{"formula": "isolated slab with 3 metal-atom layers built from bulk antipolar Pbca ZrO2 in the (100) orientation", "case": "indexed on a 10.1 × 5.3 × 5.1 Å cell, bare", "xc": "one-shot HSE06 on r2SCAN+rVV10 orbitals and geometries", "remark": "not checked against measurements; it may have no barrier to the lower form; only metastable", "surface energy (mean of both faces) [J/m²]": 2.03, "energy relative to the bulk monoclinic (P21/c) phase [meV per cation]": 1184.5}
{"formula": "substrate-free HfO2 film with a thickness of 6 cation layers, cut parallel to the (011) plane of the polar Pca21 crystal", "case": "polar axis c, 1×2 cell, with 1 × (O²⁻ added on the positive face and O²⁻ taken off on the negative face) per 74 Å² cell", "xc": "LDA on r2SCAN+rVV10 geometries", "remark": "not checked against measurements", "surface energy (mean of both faces) [J/m²]": 1.85, "energy relative to the bulk monoclinic (P21/c) phase [meV per cation]": 763.1, "energy of the crystal that it was cut from relative to the bulk monoclinic (P21/c) phase [meV per cation]": 48.6, "energy change from the bare film (per pair of charges put on the faces, negative if favorable) [eV]": -2.235, "vacuum level at the polarization's positive face minus that at its negative face [eV]": -0.60}
{"formula": "a free-standing (111) film of 3 cation layers cut from polar orthorhombic (Pca21) Hf0.5Zr0.5O2", "case": "polar axis c, Hf and Zr in alternate planes, with 4 H2O taken up on each face and 1 × (H⁺ taken off on the positive face and H⁺ added on the negative face) per 45 Å² cell", "xc": "r2SCAN on r2SCAN+rVV10 geometries", "remark": "not checked against measurements", "surface energy (mean of both faces, relative to the crystal and free H2O at 0 K) [J/m²]": -0.32, "energy relative to the bulk monoclinic (P21/c) phase and free H2O at 0 K [meV per cation]": -98.3, "energy of the crystal that it was cut from relative to the bulk monoclinic (P21/c) phase [meV per cation]": 54.6, "energy change from the bare film (per cell, taking up H2O, negative if favorable) [eV]": -9.504}